Calculated properties

Compound  Symmetry  Case  Functional  net atomic charge of Cr from Bader analysis, lowest-energy state [e]  Local magnetic moment on Cr in the most stable configuration [μB]  Ground-state relaxation volume [Å^3]  Shortest Cr–C interatomic distance in the most stable configuration [Å]
cubic NbC  Fm-3m  Cr diffusing by the vacancy mechanism, on the Nb sublattice, in a pair with one Nb vacancy  r²SCAN  1.37  2.36  -6.1  2.15